DFT results

- gas-phase dissociative ionization e⁻ + Ru(CO)(CNMe) → Ru(CNMe) + CO⁺ + 2 e⁻, CNMe: methyl isocyanide: ωB97M-V//ωB97X-D3(BJ) (remark: not checked against measurements; a ground state's spin is unsure) thermochemical onset at 0 K 15.89 eV
- electron-impact ion-pair formation from gas-phase CH3CHF giving CH3CF⁺ and H⁻, parent molecule: 1-fluoroethyl radical: ωB97M-V//ωB97X-D3(BJ) (remark: not checked against measurements) thermochemical onset at 0 K 11.86 eV
- dissociative electron attachment to gas-phase GeH3(vinyl) yielding GeH3⁻ and neutral C2H3: r2SCAN-D4//ωB97X-D3(BJ) (remark: not checked against measurements) thermochemical onset at 0 K 1.79 eV
- the gas-phase ion-pair formation e⁻ + B(SiH3)Cl2 → B(SiH3)Cl⁺ + Cl⁻ + e⁻: ωB97M-V//ωB97X-D3(BJ) (remark: not checked against measurements) thermochemical onset at 0 K 8.28 eV
- dissociative electron attachment to gas-phase HfF2Cl yielding F⁻ and HfFCl: B2GP-PLYP-D3(BJ)//ωB97X-D3(BJ) (remark: not checked against measurements) thermochemical onset at 0 K 3.44 eV
- gas-phase dissociative ionization e⁻ + HfEt(NMe2)3 → Hf(NMe2)3 + C2H5⁺ + 2 e⁻: PBE0-D3(BJ)//ωB97X-D3(BJ) (remark: not checked against measurements) thermochemical onset at 0 K 11.25 eV
- gas-phase dissociative ionization e⁻ + TaCl4(OtBu) → TaCl4⁺ + OtBu + 2 e⁻: PBE0-D3(BJ)//ωB97X-D3(BJ) (remark: not checked against measurements) thermochemical onset at 0 K 11.30 eV
- the gas-phase dissociative ionization e⁻ + AsH(vinyl) → As(vinyl)⁺ + H + 2 e⁻: CCSD(T)//ωB97X-D3(BJ) (remark: not checked against measurements) thermochemical onset at 0 K 11.21 eV
- gas-phase dissociative electron attachment e⁻ + SeEtF → SeF⁻ + C2H5: r2SCAN-D4//ωB97X-D3(BJ) (remark: not checked against measurements) thermochemical onset at 0 K 0.35 eV
- electron-impact ion-pair formation from gas-phase GaCl3(NH3) giving GaCl2(NH3)⁺ and Cl⁻: r2SCAN-D4//ωB97X-D3(BJ) (remark: not checked against measurements) thermochemical onset at 0 K 7.60 eV
- gas-phase dissociative electron attachment e⁻ + n-C3F7OCF=CF2 → CF2CFOCF2CF2⁻ + CF3, parent molecule: perfluoro(propyl vinyl ether): ωB97M-V//ωB97X-D3(BJ) (remark: not checked against measurements) thermochemical onset at 0 K 1.90 eV
- the gas-phase dissociative ionization e⁻ + ZnEt(OH) → ZnEt⁺ + OH + 2 e⁻: PBE0-D3(BJ)//ωB97X-D3(BJ) (remark: not checked against measurements) thermochemical onset at 0 K 11.14 eV